First-principles data

With PBE+D2, we obtain for Zn2As3I [C2/c] (+1.5% uniaxial strain along [010], other dimensions held) a computed band gap of 0.91 eV. Calculations on PbSiAs2 [P3m1] with PBEsol yield a density of electronic states g(E) within roughly 0.2 eV on either side of the Fermi level of 0.286 states/eV per atom and an average electron speed at the Fermi level of 6.766 10⁵ m/s. Calculations on Pb2BiTaO6 [Pmna] with MACE-MPA-0 (machine-learned potential) yield a shear modulus (VRH average) of 41.02 GPa, a Young's modulus (Voigt–Reuss–Hill average) of 109.0 GPa, a Hill-averaged Poisson ratio of 0.328, a longitudinal acoustic velocity (polycrystalline average) of 4.108 km/s, a shear sound speed (polycrystalline) of 2.078 km/s and a Debye temperature from elastic wave velocities of 276.8 K. With PBE+D3(BJ), we obtain for Mo2Se3Te [P3m1] (-1.5% biaxial strain in the (0001) plane) a cell parameter a of 3.281 angstrom, a cell length c of 13.05 angstrom, a D_calc of 7.595 g/cm3, an average nearest-neighbour interatomic distance of 2.553 angstrom, a distance from molybdenum to the closest atom in its first coordination shell of 2.518 angstrom and a first-shell Mo bond distance (max.) of 2.698 angstrom. Calculations on Sc2PbS4 [Pnma] (uniaxial strain ε = +2% along [001]) with MACE-MPA-0 (machine-learned potential) yield a ΔE vs. the undeformed cell of 1.644 meV per atom and a tension-positive uniaxial stress of 1.047 GPa. Calculations on perovskite CsCdF3 (+1% isotropic strain within the (111) plane) with PBE (remark: doubtful) yield a hole conductivity effective mass (directional harmonic mean) of 1.141 m_e. Calculations on ordered GaP0.5As0.5 [P-4m2] with PW91 yield a hole conductivity effective mass (directional harmonic mean) of 0.110 m_e. With SevenNet-l3i5 (machine-learned potential), we obtain for cubic perovskite LaAlO3 (remark: without LO-TO splitting) a highest phonon wavenumber at q = 0 (without LO–TO splitting) of 630 cm^-1.